KNO3 (nitrate of potash) (space group R3m), at 8 GPa by HSE06@PBE -> calculated smallest valence-to-conduction band gap at the same k-point 5.083 eV
TaAs (space group P-62m) by r²SCAN -> c-axis resistivity scaling figure of merit (ρ0λ) 36.09 10⁻¹⁶ Ω m²
Ga2PSb (space group P3m1) by WC -> N(E) within ~0.2 eV of EF 0.058 states/eV per atom
rock-salt strontium monoselenide, +3% biaxial strain in the (001) plane, other dimensions held by WC -> total energy per atom referenced to zero strain 18.29 meV per atom, ⟨σ∥⟩ (tension positive) 2.986 GPa
RuAgPt2 intermetallic (space group P3m1) by vdW-DF2 -> ΔEf 0.14 eV atom⁻¹
tetragonal yttrium dicarbide, -2% uniaxial strain along [001] by GGA-PBEsol -> N(E) within ~0.2 eV of EF 0.241 states/eV per atom, average vF 9.774 10⁵ m/s, direction-averaged Drude plasma frequency 7.149 eV, ωp (basal plane) 6.610 eV, free-carrier plasma energy in the c direction 8.120 eV, product of resistivity and electron mean free path, averaged over directions 10.14 10⁻¹⁶ Ω m²
beta-elemental tin, at 8 GPa by GGA-PBE -> in-plane ρλ product 7.588 10⁻¹⁶ Ω m², c-axis resistivity scaling figure of merit (ρ0λ) 8.739 10⁻¹⁶ Ω m²
KSe3Br (space group R3m) by PBEsol+D3(BJ) -> calculated smallest valence-to-conduction band gap at the same k-point 0.863 eV